First-principles data

gaseous GaMe(OH)2, name: dihydroxo(methyl)gallium by binary-encounter-Bethe (BEB) theory on Hartree-Fock orbitals with an ωB97M-V threshold (remark: not checked against measurements) → maximum of the total ionization cross section σ_ion(E) for electron collisions 8.98 Å², position of the maximum in the electron ionisation cross-section 90 eV
(10-14) surface of NiCl2, reaction Ni* + 2 Cl* + 2 N2H4(g) → Ni vacancy + NiCl2(N2H4)2(g) at a top Ni atom (originally bonded to 5 Cl), A = 1.44 nm² per surface cell by HSE06-D3(BJ)//r2SCAN+rVV10 (remark: not checked against measurements; another spin state is close in energy) → energy change of the overall reaction per etched atom 0.83 eV
Re_2/α-Al2O3(0001) (clean surface), unreacted adsorbed state by HSE06+D3(BJ)//r2SCAN+rVV10 (remark: the same calculation in r2SCAN+rVV10 missed its lab check; the program warned about an electronic state; the flat form isn't level) → energy of the heaped or upright form less the flat-lying form 0.81 eV
reaction HCl* → Cl* + H* on Al/Ni-terminated NiAl(110) precovered with 8.5 O per nm², lateral cell area: 0.94 nm² by harmonic transition-state theory on rev-vdW-DF2 (remark: this method missed its lab check on clean surfaces' barriers; the barrier may be too high, as the path starts above the reactants' lowest state; the surface itself rearranges; the layer rearranges into a higher form than its reference, and a lower one may exist) → lg(k_fwd/s⁻¹) at 200 °C 4.5, lg(k_fwd/s⁻¹) at 300 °C 5.8, lg(k_fwd/s⁻¹) at 400 °C 6.6, log10 of the reactive sticking probability at 300 °C, assuming no blocking by the layer -6.3
clean Co(0001), C atom (bonded to H, O and C, and to Co of the surface) of intact adsorbed MeCHO, coverage 1.19 × 10¹⁴ cm⁻² by r2SCAN on r2SCAN+rVV10 geometries → net Bader charge of the carbon atom in the ground state 0.42 e, C Bader charge (core-hole state, incl. hole charge) -0.55 e, number of electrons gained by the adsorbate on core-hole formation from Bader analysis, which overestimates the charge transfer 0.93
Ru(0001) surface with a monolayer of hydrogen adsorbed at fcc hollow sites, C atom (in C3H7O; bonded to H, O and 2 C) of reacted acetone (turned into C3H7O (with H from the slab, on Ru)), coverage 0.99 × 10¹⁴ cm⁻² by r2SCAN ΔSCF on r2SCAN+rVV10 geometries (remark: not checked against measurements; other products may be lower) → core-level C 1s binding-energy shift (relative to C bonded to O and 2 C in gaseous acetone, after adding the adsorbate-free surface's work function) -2.58 eV, initial-state part of the C 1s shift (relative to C bonded to O and 2 C in gaseous acetone, after adding the adsorbate-free surface's work function) 0.15 eV, final-state (screening) part of the C 1s shift (relative to C bonded to O and 2 C in gaseous acetone, after adding the adsorbate-free surface's work function) -2.73 eV
amorphous InGaZnO4 of low density (5.24 g/cm³), O atom (neighbours Ga at 1.87 Å (which has 4 O), Zn at 1.89 Å (4 O), In at 2.12 Å (5 O)), defect-free, quenched sample 1, 1 eV broadening, energy scale calibrated to ZnO's measured peak by r2SCAN with a full core hole (remark: not checked against measurements; a learned potential made the glass) → O K-edge σ_abs at peak 1 of 3 0.98 Mb, oxygen K-edge photoabsorption cross section at peak 2 of 3 0.86 Mb, oxygen K-edge X-ray absorption cross section at peak 3 of 3 0.40 Mb
aqueous-phase ligand substitution [Cu(H2O)6]²⁺ + SO3²⁻ → [Cu(SO3)(H2O)3] + 3 H2O, ligand, in any protonation state: sulfite by ωB97M-V/C-PCM//B3LYP-D4 with no outer waters (remark: the same calculation in ωB97M-V/SMD missed its lab check) → log10 of the complex formation constant at 25 °C 26.5